DFT results

Compound  Space group  System  Theory  Result
Ga₄O₃(AsO₄)₂  P1, No. 1  -  HSE06  computed minimum direct energy gap 4.21 eV
lead zirconate titanate 50/50 (Pb₂ZrTiO₆)  I4mm, No. 107  -  HSE06  mean atomic volume 13.6 Å3/atom
ZrGe3  Cmcm  -  r²SCAN  magnetization M 0.00 μB per atom
Sr₂Sn  Pnma, No. 62  -  optB88-vdW  magnetization M 0.00 μB per atom
Li₄CoGa₂  R3̄m, No. 166  spin polarisation off  r²SCAN  bulk modulus B 42 GPa
α-divanadium pentoxide  -  -  r2SCAN+U  magnetization M 0.00 μB per atom
KNaLiAs  Pmn2₁, No. 31  -  r²SCAN  calculated density 2.24 g/cm^3; decomposition energy ΔEd (compound minus competing phases) 56 meV atom⁻¹; cohesive energy of the solid 2.16 eV atom⁻¹
U₂Mn₂C₃  C2/m, No. 12  (311̄) surface  r²SCAN  E_vac − EF 3.13 eV
Sr₂Th₂As₃P  R3̄m, No. 166  -  r2SCAN+rVV10  magnetization M 0.00 μB per atom
Cu2ZnSnO4  C2/m  temperature: 600, bands: hse06, doping: 21  r2SCAN's bands fitted to HSE06's (with spin-orbit coupling)  band gap Eg used in the calculation (HSE06 including spin–orbit interaction, overlap counted as negative) 1.81 eV
Hf3CN  R3m  -  r²SCAN  calculated density 13.01 g/cm^3; decomposition energy ΔEd (compound minus competing phases) 19 meV atom⁻¹; cohesive energy of the solid 7.61 eV atom⁻¹; density of states at the Fermi level 0.61 per eV per atom
Mg₄MnTe₄S  I4̄, No. 82  (210) surface  r2SCAN+rVV10  specific surface energy 0.51 J m-2
TlCu₃Sc₂S₅  Cmcm, No. 63  -  r²SCAN  heat of formation -1.21 eV atom⁻¹
Zr2Nb6MoPb  P4/mmm  -  linear response in r2SCAN  electron-phonon coupling constant λ 0.98
Ti₂GeO₆  P4₂/mnm, No. 136  -  r2SCAN+U  shear modulus of elasticity 126 GPa; elastic modulus (E) 321 GPa
YRh₂Si₂  I4/mmm, No. 139  -  r²SCAN  bulk modulus B 165 GPa